Simulation summary

Ru(0001), with a quarter layer of O in hcp hollows (2×2), surface O atom (bonded to 3 Ru, and to Al of the adsorbate; 0.1 Å above the adsorbate-free surface's top heavy atom) beside intact adsorbed AlCl3, coverage 0.99 per nm²; r²SCAN ΔSCF on r²SCAN+rVV10 geometries (remark: its lab check passed, but had no case like this); core-level O 1s binding energy (from the Fermi level, calibrated to one measured line) 530.77 eV
free-standing (101) slab of polar orthorhombic (Pca21) HfO<sub>2</sub> with 8 cation layers, polar axis c, with 1 × (O²⁻ added on the positive face and O²⁻ taken off on the negative face) per 36 Å² cell; HSE06 on r²SCAN+rVV10 geometries (remark: not checked against measurements; the k-mesh can miss a band edge); electron affinity (from the bulk band edge, polarization's positive face) 1.41 eV; electron affinity (from the bulk band edge, polarization's negative face) -0.01 eV
TaF<sub>5</sub> + Si<sub>2</sub>Cl<sub>6</sub> → Ta(SiCl<sub>3</sub>)F<sub>4</sub> + SiCl<sub>3</sub>F (silylation, gas phase); transition-state theory with Eckart tunneling on PBE0-D3(BJ)//ωB97X-D3(BJ) (remark: not checked against measurements); log10 of the rate constant in cm³ molecule⁻¹ s⁻¹ (100 °C, high-pressure limit) -33.7; log10 of the rate constant in cm³ molecule⁻¹ s⁻¹ (200 °C, high-pressure limit) -29.8; log10 of the rate constant in cm³ molecule⁻¹ s⁻¹ (300 °C, high-pressure limit) -27.3; log10 of the rate constant in cm³ molecule⁻¹ s⁻¹ (400 °C, high-pressure limit) -25.4
hydrogenated amorphous silicon carbonitride (SiCN:H) with 21% H (modelled as Si46N32C26H28), reaction Si-H + NH3 → Si-NH2 + H2 of one molecule with one Si-H bond, at the bond with the lowest transition state found; PBE0-D3(BJ) on r²SCAN+rVV10 geometries (remark: barely checked against measurements; the glass is a bond-switching model; this glass's gap and easiest reactions may be those of defects; probably about 0.2 eV too low, to judge by coupled cluster on molecules); activation barrier (from the molecule's lowest state beside the bond) 1.01 eV
cubic diamond (C), interstitial aluminum (Al<sub>i</sub>) diffusion, path: the lowest for long-range travel, charge +1; r2SCAN (remark: this method missed its lab check); lowest principal value of the saddle's elastic dipole less the ground state's orientation average (positive if it expands the crystal) -29.2 eV; middle principal value of the saddle's elastic dipole less the ground state's orientation average (positive if it expands the crystal) 3.1 eV; highest principal value of the saddle's elastic dipole less the ground state's orientation average (positive if it expands the crystal) 35.9 eV
wurtzite GaN(0001) slab between two NiAl(110) contacts held at equal potential, 8 cation layers thick, CsCl-type NiAl strained to match the film, abrupt interfaces, single domain; HSE06 band edges on the r²SCAN+rVV10 line-up (remark: this method missed its lab check; a band edge is near the Fermi level in r2SCAN+rVV10, so carriers may spill into the film; in GaN, electron barriers came out too high and hole barriers too low); electron barrier (interface that the polarization points away from) 0.67 eV; electron barrier (interface that the polarization points toward) 1.52 eV; hole barrier (interface that the polarization points away from) 2.58 eV; hole barrier (interface that the polarization points toward) 1.73 eV
hydroxylated monoclinic ZrO2(-111), with 4.5 bridging OH per nm², reaction O-H* + Ru(PhEt)(Et-chd) → O-Ru(PhEt)(Et-chd·H)* (Ru(PhEt)(Et-chd) = (1-ethyl-1,4-cyclohexadiene)(ethylbenzene)ruthenium), 1.33 nm² cell, gas at 10 Pa; transition-state theory on HSE06-D3(BJ)//r²SCAN+rVV10 (remark: r2SCAN+rVV10 missed its lab check on sticking probabilities; a lower path may exist; with estimated vibrations); log10 of the rate constant of the reaction from the adsorbed state in s⁻¹ (250 °C) -2.1
the reaction acac* → CH3C(O)CHC(CH2)O* + H* on Si-terminated IrSi(011) (axes b < a < c), acac: acetylacetonate; RPBE//rev-vdW-DF2; activation barrier from the adsorbed reactant 0.20 eV
near-interface hydrogen interstitial in SiO<sub>2</sub>/4H-SiC(1-100), 0.1 Å into the 4H-SiC from interface 1, bonded to 1 O at charge +1, bonded to 1 O at charge -1; HSE06 (remark: one site in one model; the H stays a proton, with its electrons on the stack's own atoms; its depth differs with its charge); net spin moment (charge state -1) 0.00 μB; length of the H atom's shortest bond, to O (charge state -1) 0.976 Å; intrinsic atomic orbital (IAO) charge of the H atom (charge state -1) 0.39 e
polar orthorhombic (Pca21) HfO2 with Ca on 3.12% of the cation sites and compensating vacancies on 1.56% of the O sites, (111) film at -2% biaxial strain, one quasi-random Hf31CaO63 cell; r²SCAN+rVV10; density 10.499 g/cm³; effective polar phonon frequency 320 cm-1
isolated Cs atom on a suspended pristine 1T-PtSe<sub>2</sub> monolayer, as adsorbed; r²SCAN+rVV10 (remark: this method missed its lab check); distance from the sheet's mid-plane 4.20 Å
α-Al<sub>2</sub>O<sub>3</sub>, antimony incorporated on the aluminum sublattice (SbAl), charge 0, atom: O with 3 Al at 1.86 to 1.98 Å and 1 Sb at 2.25 Å, 2.2 Å from the defect; r2SCAN; Bader charge of O (ground state) -1.60 e; change in the Bader charge of O (from the perfect crystal) 0.07 e
reaction ScCp2* → Sc(cyclo[CCHCHCHCH])(Cp)* + H* on Al/Sc-terminated Al3Sc(111); optB88-vdW//rev-vdW-DF2 (remark: the same calculation in rev-vdW-DF2 missed its lab check); activation barrier from the adsorbed reactant 0.87 eV
a-InGaZnO (In:Ga:Zn = 3:1:2), In atom (bonded to 6 O; 3.71 Å from the defect) at interstitial H (charge -1; as a hydroxyl; nearest metals Ga at 2.3 Å, In at 2.7 Å, In at 2.7 Å, Zn at 3.1 Å and In at 3.2 Å); LAK on r²SCAN geometries (remark: such values missed their lab check, which had only other elements; a learned potential made the glass; metals trap two of the electrons, and in HSE06 such forms are almost never as stable as charge +1; includes a lasting rearrangement of the glass); quadrupole coupling C_Q of ¹¹⁵In -75 MHz
α-cristobalite SiO<sub>2</sub>(101) surface with 4.9 single silanols/nm², etch step (*O)3SiCl + HF(g) + H2O(g) → (*O)2SiClF + *OH + H2O(g) (HF breaking the Si-O back bond, with H2O as the proton's relay), 1.63 nm² slab model; r²SCAN+rVV10 (remark: this method missed its lab check on barriers; a higher saddle may lie on the way; a lower path may exist); activation barrier (from the adsorbed state) 1.54 eV; transition-state energy (relative to the separated reactants) 0.13 eV; reverse barrier (from the adsorbed products) 0.48 eV
N_O in a-InGaZnO<sub>4</sub> (cooling rate 270 K/ps), O site with d(O–Zn) = 1.93 Å and d(O–In) = 2.06, 2.13 Å in the defect-free cell, ε<sub>F</sub> at CBM, μ = ½E(N<sub>2</sub>) and ½E(O<sub>2</sub>); HSE06 (remark: a learned potential made the glass; not checked against measurements, and a related check on crystals missed; one site in one model); formation energy (charge -1) 4.74 eV